First-principles data

diamond-cubic Ge [Fd-3m, cubic], Ga on a lattice site neighboring S on a lattice site, at the measured lattice, charge 0, spin 1/2, about C3v symmetry, nucleus: S with 3 Ge at 2.48 to 2.49 Å and 1 Ga at 2.52 Å, part of the defect, 2.48 Å from the atom with the most spin by DD-PBE0 on HSE06 geometries (remark: the cell is far too small for this state; sensitive to the k-mesh; the isotropic part lacks core polarization) => isotropic ³³S hyperfine coupling a 188 MHz, axial ³³S hyperfine coupling b (A∥ = a + 2b) 3.10 MHz
wurtzite AlN [P6$_3$mc, hexagonal], S substitutional on N neighboring an Al vacancy defect, charge -1, spin 1/2, about C1 symmetry, nucleus: S with 3 Al at 2.21 to 2.24 Å, part of the defect, 3.0 Å from the atom with the most spin by r²SCAN on HSE06 geometries (remark: the isotropic part lacks core polarization) => isotropic ³³S hyperfine coupling a 23.7 MHz, axial ³³S hyperfine coupling b (A∥ = a + 2b) 4.57 MHz
zinc-blende GaP, N substitutional on P neighboring a S substitutional on P, charge 0, spin 1/2, about Cs symmetry, nucleus: S with 4 Ga at 2.40 to 2.59 Å, part of the defect, 2.59 Å from the atom with the most spin by PBEsol on HSE06 geometries (remark: this charge is never the stable one; the isotropic part lacks core polarization) => isotropic ³³S hyperfine coupling a 70.2 MHz, axial ³³S hyperfine coupling b (A∥ = a + 2b) 1.82 MHz
4H-SiC [P6$_3$mc, hexagonal], S substitutional on C neighboring a Ti substitutional on Si, 4H polytype, charge +1, spin 1/2, on the quasi-cubic site of C and the quasi-cubic site of Si, about Cs symmetry, nucleus: S with 3 Si at 2.17 to 2.19 Å and 1 Ti at 2.39 Å, part of the defect, 2.39 Å from the atom with the most spin by r²SCAN on HSE06 geometries (remark: not fully relaxed; the isotropic part lacks core polarization) => isotropic ³³S hyperfine coupling a -9.86 MHz, axial ³³S hyperfine coupling b (A∥ = a + 2b) 0.21 MHz
beta-Ga$_2$O$_3$ [C2/m, monoclinic], In substitutional on Ga neighboring a S substitutional on O, charge +1, spin 1/2, on the O site with 3 Ga at a mean 1.91 Å and the Ga site with 6 O at a mean 2.00 Å, about C1 symmetry, nucleus: S with 2 Ga at 2.23 to 2.34 Å, 1 O at 2.39 Å and 1 In at 2.53 Å, part of the defect and with the most spin by DD-PBE0 on HSE06 geometries (remark: this charge is never the stable one; the isotropic part lacks core polarization) => isotropic ³³S hyperfine coupling a 108 MHz, axial ³³S hyperfine coupling b (A∥ = a + 2b) 48.2 MHz
BN [F-43m, cubic], S substitutional on N neighboring a B vacancy defect, charge -1, spin 1/2, about C3v symmetry, nucleus: S with 3 B at 1.84 Å, part of the defect and with the most spin by PBEsol on HSE06 geometries (remark: the isotropic part lacks core polarization) => isotropic ³³S hyperfine coupling a 390 MHz, axial ³³S hyperfine coupling b (A∥ = a + 2b) 30.2 MHz
rock-salt MgO, S substitutional on O, charge +1, spin 1/2, about D2h symmetry, nucleus: S with 6 Mg at 2.31 to 2.33 Å, part of the defect and with the most spin by PBEsol on HSE06 geometries (remark: the isotropic part lacks core polarization) => isotropic ³³S hyperfine coupling a 8.65 MHz, axial ³³S hyperfine coupling b (A∥ = a + 2b) 39.4 MHz
alpha-quartz SiO2 [P3221], F on O's site next to S on O's site, charge 0, spin 1/2, about C1 symmetry, nucleus: S with 2 Si at 2.07 to 2.11 Å, part of the defect, 2.11 Å from the atom with the most spin by PBEsol on HSE06 geometries (remark: this charge is never the stable one; the isotropic part lacks core polarization) => isotropic ³³S hyperfine coupling a 12.4 MHz, axial ³³S hyperfine coupling b (A∥ = a + 2b) 15.6 MHz